Simulation summary

Within DFT (r2SCAN), C2 Ge2 Hf1 Si3 in No. 6 is found to have a calculated energy band gap of 0.00 eV.
Within MACE-MPA-0 (machine-learned potential), Al1 Cd2 In1 O5 in No. 194 is found to have a compression modulus of 128 GPa.
Al1 La2 Ni1 O6 in No. 123 was studied in DFT-PBEsol, where its enthalpy of formation equals -2.86 eV per atom.
Within TPSS, Fe1 Pt3 in No. 65 is found to have an electronic density of states near the Fermi level (within about 0.2 eV) of 0.939 states/eV per atom, an average electron speed at the Fermi level of 3.881 10⁵ m/s, a spin polarization ratio near the Fermi energy of -33.65 % and a highest spin magnetic moment among all atomic sites of 3.126 μB. As measured, Fe1 Pt3 (Cu3Au type, Pm-3m) has an ordered moment of 3.3 μB (for Fe, atomically ordered, neutron diffraction).
Co1 Cr1 O4 Pt2 in No. 12 (-0.75% biaxial strain in the (001) plane) was studied in SevenNet-0 (machine-learned potential) (remark: doubtful: it relaxed to a cell whose proportions differ from the given one's by over 8%), where its average volume per atom equals 11.9 Å³/atom.
Within PBE+U, Tl2MnNb6O18 in P-3m1 is found to have a cell parameter a of 7.683 Å and a c-axis lattice parameter of 8.178 Å.
As1 Ca1 I1 Sr1 in No. 25 (+0.5% biaxial strain in the (001) plane) was studied in optB88-vdW, where its calculated lowest direct bandgap equals 1.019 eV.
Cs2O in R-3m (-1.5% uniaxial strain along [1-100]) was studied in DFT-PBE (remark: without LO-TO splitting), where its maximum zone-center phonon frequency (no LO-TO splitting) equals 276 cm-1.